Simulation summary

| Crystal | Case | Theory | Remark | Result |
|---|---|---|---|---|
| InGaZnO$_{4}$ with an amorphous structure | O atom (bonded to 1 Ga and 3 Zn; 2.62 Å from the defect) at interstitial H (charge +1; as a hydroxyl; nearest metals Ga at 2.3 Å, Ga at 2.4 Å, Zn at 2.6 Å, Zn at 2.6 Å and Ga at 2.9 Å) | HSE06 on r2SCAN geometries | such values missed their lab check; a learned potential made the glass | C_Q (e²qQ/h) of ¹⁷O -2.63 MHz |
| amorphous In-Ga-Zn oxide (In:Ga:Zn = 1:1:4) | O atom (neighbours Ga at 1.83 Å (which has 4 O), Ga at 1.85 Å (4 O), In at 2.23 Å (6 O); 2.88 Å from the defect) at an O vacancy holding one H (charge +1; as H on metal; the missing O was bonded to 1 In, 1 Ga and 1 Zn; nearest metals In at 1.8 Å, Zn at 2.5 Å, Ga at 2.6 Å, In at 3.2 Å and Zn at 3.4 Å) | r2SCAN | such values missed their lab check; a learned potential made the glass | C_Q (e²qQ/h) of ¹⁷O 5.55 MHz; quadrupolar asymmetry 0.09 |